Computed values

CoN [F-43m], at 9 GPa
functional: DFT-HSE06
calculated energy band gap: 0.00 eV

Ag1 Ga1 Hf1 Pd1 [#216]
functional: LAK
density of states N(E) averaged over approximately EF ± 0.2 eV: 0.332 states/eV per atom
average vF: 5.530 10⁵ m/s

ordered W0.5Mo0.5Si0.5Ge1.5 [#38]
functional: DFT-r2SCAN
unit-cell edge length a: 4.657 Å
lattice parameter b: 4.659 Å
c: 8.092 Å
mass density: 9.944 g/cm³
average nearest-neighbor distance ⟨dNN⟩: 2.639 Å

K1 Rh1 Te2 [#164]
functional: DFT-PBEsol
bulk modulus B: 46 GPa

ordered CsGaSe0.5Te1.5 [#5]
functional: DFT (LDA)
ΔEf: -0.74 eV/atom

Ag2 Be1 S4 Ti1 [#121]
functional: PBEsol+DMFT
max. long-lived d moment (PM state): 0.030 Bohr magnetons
maximum instantaneous local moment of a d shell: 1.468 Bohr magnetons

La3 S6 Y1 [#156]
functional: MACE-MPA-0 (machine-learned potential)
remark: without LO-TO splitting
highest optical phonon frequency at Γ: 283 1/cm

epsilon-InSe
functional: DFT (LDA)
volume per atom: 27.9 Å3/atom

HgSiF6 [R-3]
functional: DFT (LDA)
remark: doubtful: it includes the strain energy of another functional's geometry
ΔEf: -2.78 eV/atom

Ge1 P1 Te3 [#148], -3% biaxial strain in the (0001) plane
functional: r2SCAN+D3(BJ)
remark: doubtful: it relaxed to a cell whose proportions differ from the given one's by over 8%
E(ε) − E(0): 11.59 meV atom⁻¹
mean in-plane normal stress in the tension-positive convention: -1.967 GPa

N3 O1 S2 Sc6 [#12]
functional: DFT (LDA)
remark: doubtful: it includes the strain energy of another functional's geometry
enthalpy of mixing ΔH_mix from the R-3m end members Sc2NO and Sc2NS: 78.42 meV atom⁻¹

Al3 Bi1 In3 P5 [#8]
functional: DFT-HSE06
calculated energy band gap: 1.07 eV

LiNbO3-type ZnGeO3 [#161], +1.8% shear strain between [1-100] and [11-20]
functional: DFT-r2SCAN
average nearest-neighbor distance ⟨dNN⟩: 1.889 Å
shortest Ge nearest-neighbour distance: 1.863 Å
first-shell Ge bond distance (max.): 1.965 Å

Cd2 In1 Sr1 Zn1 [#5]
functional: DFT-r2SCAN
volume per atom: 25.1 Å3/atom

HgZn4Te5 [I-4m2], at 8 GPa
functional: DFT-HSE06
frequency of the lowest Γ-point optical mode (negative values denote imaginary frequencies): 11.64 1/cm

TaNbB4 [Pmma], 2 + 2 superlattice
functional: DFT-r2SCAN
mass density: 9.571 g/cm³
average nearest-neighbor distance ⟨dNN⟩: 2.001 Å
unit-cell edge length a: 3.094 Å
lattice parameter b: 3.316 Å
c: 10.72 Å
average nearest-neighbor distance around Ta (CN = 12): 2.436 Å

ordered Ge0.625Si0.375 [#6], +3.6% biaxial strain in the (001) plane
functional: DFT-PBEsol
frequency of the lowest Γ-point optical mode (negative values denote imaginary frequencies): 63.09 1/cm

ordered Si0.5Sn0.5 [#58]
functional: DFT-r2SCAN
bulk modulus B: 64 GPa

Cd1 Mg1 O3 Zn1 [#156], +0.75% uniaxial strain along [1-100]
functional: DFT-r2SCAN
unit-cell edge length a: 3.333 Å
c: 8.336 Å
mass density: 5.209 g/cm³
average nearest-neighbor distance ⟨dNN⟩: 1.997 Å
shortest O nearest-neighbour distance: 1.941 Å
first-shell O bond distance (max.): 2.204 Å

Al3 Ca1 Fe2 [#123], +3.38% shear strain between [110] and [001]
functional: DFT-HSE06
remark: without LO-TO splitting
highest optical phonon frequency at Γ: 349 1/cm

LaScRh [P4/nmm]
functional: vdW-DF2
remark: doubtful: it relaxed to a cell whose proportions differ from the given one's by over 8%
ΔEf: -0.73 eV/atom

Na2CaHfTe4 [P2/m], at 2 GPa
functional: DFT-r2SCAN
calculated lowest direct band-gap energy E_dir: 0.462 eV

Ba2 O6 Sn1 Ta1 [#123], -0.75% uniaxial strain along [110]
functional: DFT-HSE06
remark: without LO-TO splitting
highest optical phonon frequency at Γ: 638 1/cm

O4 Y2 Zn1 [#63]
functional: vdW-DF-cx
hole conductivity effective mass (directional harmonic mean): 0.967 m_0

Cs1 F5 Sr2 [#139]
functional: rev-vdW-DF2
ΔEf: -3.63 eV/atom

ordered Sr0.75Ca0.25O [#65]
functional: DFT-r2SCAN
volume per atom: 16.3 Å3/atom

Ge1 Ru2 Ti1 [#123]
functional: GAM
frequency of the lowest Γ-point optical mode (negative values denote imaginary frequencies): 178.8 1/cm

Ca3LaFe4C4 [I4mm], -0.5% biaxial strain in the (100) plane
functional: r2SCAN+SOC
volume per atom: 16.2 Å3/atom

Ni1 Ta2 W1 [#123]
functional: DFT-HSE06
volume per atom: 15.6 Å3/atom

BaNa2La [P4/mmm]
functional: DFT-PBEsol
density of states N(E) averaged over approximately EF ± 0.2 eV: 1.316 states/eV per atom
elastic stiffness constant C11: 25.18 GPa
elastic stiffness constant C12: 2.19 GPa
elastic stiffness constant C13: 8.36 GPa
elastic stiffness constant C33: 20.22 GPa
elastic stiffness constant C44: 8.04 GPa

black P
functional: optPBE-vdW
frequency of the lowest Γ-point optical mode (negative values denote imaginary frequencies): 133.5 1/cm

ordered PbS0.6Se0.4 [#166], -4.5% uniaxial strain along [0001], other dimensions held
functional: DFT-PBEsol
E(ε) − E(0): 14.22 meV atom⁻¹
uniaxial normal stress (compression negative): -3.837 GPa